diffusion of the pair of substitutional S and a vacancy on Cu sites along the (101)[010] symmetric tilt grain boundary in θ-CuAl2 by RPBE (remark: not checked against measurements; the defect's lowest form includes an antisite, and might come apart; a lower structure of the clean boundary exists) -> defect formation energy at the boundary minus that of the same defect in bulk CuAl2 -0.71 eV